Task: estimate the r²SCAN result for In₂Ga₂N₃As [Pmm2] (ε_biax = +1.2% in the (010) plane).
Answer: electronic DOS in a window of about ±0.2 eV centered on the Fermi energy 0.092 states/eV per atom, E_strain 3.191 meV/atom and average in-plane normal stress (+ tensile, − compressive) 2.671 GPa

Q: What does HSE06 give for TaNi₂Cu [I4̄m2]?
A: The computed energy gap is 0.00 eV.

Q: What does r²SCAN give for tetragonal yttrium disilicide (under biaxial strain of +1.5% in the (001) plane, other dimensions fixed) (remark: without LO-TO splitting)?
A: The highest-frequency Γ mode without LO–TO splitting is 398 cm⁻¹.

Task: estimate the PBEsol result for SrAg₂O₂ [I4₁/amd].
Answer: hole eff. mass (directional harmonic avg.) 0.476 m0, G_VRH 13.50 GPa, Hill-averaged Young's modulus 38.24 GPa, elastic stiffness constant C11 94.06 GPa and elastic stiffness constant C12 37.88 GPa

Q: What does LDA give for La₂CoRh₂Ni [C2/m] (-0.8% strain applied along the [010] axis)?
A: The electronic DOS in a window of about ±0.2 eV centered on the Fermi energy is 0.802 states/eV per atom.

Q: What does HSE06 give for vanadium aluminum carbide (V₂AlC) [R3̄m]?
A: The electronic DOS in a window of about ±0.2 eV centered on the Fermi energy is 0.648 states/eV per atom and the mean Fermi velocity ⟨v_F⟩ is 3.180 10⁵ m/s.

Task: estimate the HSEsol result for YScCu₂Ga₂ [P3̄m1] (at 6 GPa) (remark: without LO-TO splitting).
Answer: highest-frequency Γ mode without LO–TO splitting 265 cm⁻¹

Task: estimate the HSE06 result for ZrNbGaC [P63mc].
Answer: formation energy -0.79 eV atom⁻¹

Task: estimate the r²SCAN result for PbSi₅ [C2/m] (ε_biax = -1.2% in the (001) plane).
Answer: E_strain 3.688 meV/atom and average in-plane normal stress (+ tensile, − compressive) -2.177 GPa

Task: estimate the PET-OMat-S (machine-learned potential) result for CsAgMgTe₂ [I4̄m2] (-1.5% strain applied along the [100] axis).
Answer: cell volume per atom 34.4 Å³/atom

Q: What does vdW-DF-cx give for montroydite (mercuric oxide) [Pnma] (remark: doubtful: it relaxed to a cell whose proportions differ from the given one's by over 8%; without LO-TO splitting)?
A: The highest-frequency Γ mode without LO–TO splitting is 460 cm⁻¹.

Q: What does r²SCAN give for Sb2OSe2 [Cmc21]?
A: The formation energy is -0.53 eV atom⁻¹.